Q: What does r²SCAN give for anatase hafnium dioxide?
A: The conduction-band density-of-states effective mass is 0.76 m_e, the 300 K effective density of conduction-band states N_C is 1.7e+19 cm^-3, the E_CB2 − E_CB1 is 0.96 eV, the hole effective mass is 1.7 m_e, the m_h* (DOS) is 3.9 m_e and the N_v at room temperature is 2e+20 cm^-3.

Q: What does r2SCAN+rVV10 give for Sn₂Tl₂S₃ (#15)?
A: The conduction-band density-of-states effective mass is 0.39 m_e, the 300 K effective density of conduction-band states N_C is 6.1e+18 cm^-3, the E_CB2 − E_CB1 is 0.47 eV, the hole effective mass is 0.77 m_e, the m_h* (DOS) is 1.5 m_e and the N_v at room temperature is 4.7e+19 cm^-3.